When tetragonal TiHfCa₃O₇ (space group No. 107) is calculated with r²SCAN, the lattice parameter a is 3.972 Å, the lattice parameter c is 19.76 Å, the mass density is 4.886 g cm⁻³ and the average nearest-neighbor distance ⟨d_NN⟩ is 2.071 Å.

We ran SOGGA on orthorhombic FeZr₂Hf₄As₂ (space group No. 38) and found that its calculated energy band gap is 0.00 eV.

When orthorhombic Rh₂Al₂WNb (space group No. 44) is calculated with PBEsol, the average volume per atom is 14.6 A^3/atom.

We ran MACE-MPA-0 (machine-learned potential) on tetragonal Ta₂LaSi₂C (space group No. 123) and found that its modulus of rigidity (Hill average) is 83.03 GPa, its Hill Young's modulus E_H is 210.6 GPa, its c11 is 317.9 GPa, its c12 is 109.3 GPa, its c13 is 90.99 GPa and its c33 is 190.6 GPa.

We ran SevenNet-l3i5 (machine-learned potential) on triclinic Ni₈Pt₂FeMn₅ (space group No. 2) ((001) in-plane biaxial strain of -3%, no out-of-plane cell relaxation) and found that its E(ε) − E(0) is 21.48 meV atom⁻¹ and its average of the two in-plane principal stresses (tension taken as positive) is -10.38 GPa.

When orthorhombic PdNiY₂As₂ (space group No. 26) is calculated with PBEsol+DMFT, the largest persistent d-electron local moment in the paramagnet is 0.019 μ_B, the largest unscreened (instantaneous) d-shell local moment is 0.963 μ_B and the quasiparticle mass enhancement 1/Z is 1.053.

When cubic SnOsNbLi (space group No. 216) is calculated with r²SCAN, the c44 is 101.6 GPa, the polycrystalline Poisson's ratio ν (Hill average) is 0.303, the longitudinal wave speed c_L in a polycrystal is 5.157 km s⁻¹, the S-wave velocity of the polycrystalline material is 2.739 km s⁻¹ and the Debye temperature from elastic constants is 362.8 K.

When hexagonal CuPd₅ (space group No. 189) is calculated with r²SCAN, the DOS within ~0.2 eV of E_F is 1.798 states/eV per atom, the modulus of rigidity (Hill average) is 38.85 GPa, the Hill Young's modulus E_H is 108.7 GPa, the c11 is 236.7 GPa, the c12 is 173.3 GPa and the c13 is 130.6 GPa.